{"formula": "amorphous hydrogenated silicon carbonitride (a-SiCN:H) containing 39 at.% hydrogen (Si36N22C28H54 model)", "case": "one Ar atom", "xc": "rev-vdW-DF2 on r2SCAN+rVV10 geometries", "remark": "not checked against measurements; the glass is a bond-switching model; in some cells the top is approximate, as no saddle converged", "activation energy for permeation, from the gas phase to the top of the easiest path through the glass (median of 5 cells) [eV]": 0.70, "median E_a for diffusion (highest transition state on the easiest route through the glass vs. the most stable site, n = 5 cells) [eV]": 0.83}
{"formula": "Si36O75H6 model of amorphous SiO2 with a 1:6 OH-to-Si ratio", "case": "one H2 molecule, at one cell's bottleneck, in a ring of 11 Si and 11 O atoms, centred 2.32 Å from the nearest atom of the undisturbed glass, closest contact H to O 2.25 Å", "xc": "rev-vdW-DF2 on r2SCAN+rVV10 geometries", "remark": "not checked against measurements; the glass is a bond-switching model", "percolation barrier for permeation through the glass, measured from the free gas [eV]": 0.29, "migration barrier from the lowest-energy site to the highest saddle point on the most favorable path through the glass [eV]": 0.43}
{"formula": "C96H54 model of a-C:H at 36 at% H", "case": "one Ar atom, at one cell's bottleneck, in a ring of 24 C atoms, centred 1.72 Å from the nearest atom of the undisturbed glass, closest contact Ar to H 2.09 Å", "xc": "rev-vdW-DF2 on r2SCAN+rVV10 geometries", "remark": "not checked against measurements; the glass is a bond-switching model", "percolation barrier for permeation through the glass, measured from the free gas [eV]": 1.68, "migration barrier from the lowest-energy site to the highest saddle point on the most favorable path through the glass [eV]": 1.93}
{"formula": "amorphous SiO2 network", "case": "one Xe atom, at one cell's bottleneck, in a ring of 8 Si and 8 O atoms, centred 2.06 Å from the nearest atom of the undisturbed glass, closest contact Xe to O 2.79 Å", "xc": "r2SCAN+rVV10", "remark": "not checked against measurements; a learned potential made the glass", "percolation barrier for permeation through the glass, measured from the free gas [eV]": 2.44, "migration barrier from the lowest-energy site to the highest saddle point on the most favorable path through the glass [eV]": 2.74, "zero-point energy correction to the permeation barrier [eV]": 0.02}
{"formula": "a-SiOCN (11 at.% H, Si40O40N18C10H14 supercell)", "case": "one H2O molecule, at one cell's bottleneck, in a ring of 10 Si, 3 C, 2 N and 5 O atoms, centred 2.29 Å from the nearest atom of the undisturbed glass, closest contact H to O 1.59 Å", "xc": "PBE0-D3(BJ) on r2SCAN+rVV10 geometries", "remark": "not checked against measurements; the glass is a bond-switching model; for the intact gas, which may also react with the glass", "percolation barrier for permeation through the glass, measured from the free gas [eV]": 0.17, "migration barrier from the lowest-energy site to the highest saddle point on the most favorable path through the glass [eV]": 0.91}
{"formula": "fluorine-doped silicate glass (SiOF) with 7 at% F (Si36F8O68 supercell)", "case": "one Cl2 molecule, at one cell's bottleneck, in a ring of 11 Si and 11 O atoms, centred 2.14 Å from the nearest atom of the undisturbed glass, closest contact Cl to O 2.73 Å", "xc": "PBE0-D3(BJ) on r2SCAN+rVV10 geometries", "remark": "not checked against measurements; the glass is a bond-switching model", "percolation barrier for permeation through the glass, measured from the free gas [eV]": 1.53, "migration barrier from the lowest-energy site to the highest saddle point on the most favorable path through the glass [eV]": 2.03}
{"formula": "OSG (SiCOH) with two methyl groups per three Si atoms (modeled as Si27C18O45H54)", "case": "one triplet O2 molecule", "xc": "PBE0-D3(BJ) on r2SCAN+rVV10 geometries", "remark": "not checked against measurements; the glass is a bond-switching model; the search can miss sites where the gas takes an electron or reacts; in some cells what the saddle joins is unconfirmed, or the top is approximate, as no saddle converged, or the gas only turns or shifts at the saddle", "activation energy for permeation, from the gas phase to the top of the easiest path through the glass (median of 5 cells) [eV]": 0.17, "median E_a for diffusion (highest transition state on the easiest route through the glass vs. the most stable site, n = 5 cells) [eV]": 0.34}
{"formula": "a-SiC:H with 42 at.% H (modeled as Si40C44H60)", "case": "one NH3 molecule, at one cell's bottleneck, centred 1.63 Å from the nearest atom of the undisturbed glass, closest contact H to H 1.65 Å", "xc": "PBE0-D3(BJ) on r2SCAN+rVV10 geometries", "remark": "not checked against measurements; the glass is a bond-switching model; a lower path may be missing", "percolation barrier for permeation through the glass, measured from the free gas [eV]": 0.71, "migration barrier from the lowest-energy site to the highest saddle point on the most favorable path through the glass [eV]": 1.06}